DFT results

| Crystal | System | Theory | Remark | F absorption energy relative to gas-phase HF − ½ H2 (negative = exothermic) [eV] | E_rel with respect to F_ads [eV] |
|---|---|---|---|---|---|
| interstitial fluorine beneath the stepped Ir(211) surface | 1.4 F/nm², most stable site at depth ≤ 2.15 Å | RPBE on rescaled rev-vdW-DF2 geometries | the same calculation in rev-vdW-DF2 missed its lab check on pure metals; a host atom moved far off its site; metastable, as a structure with a displaced host atom lies lower | 4.99 | 5.17 |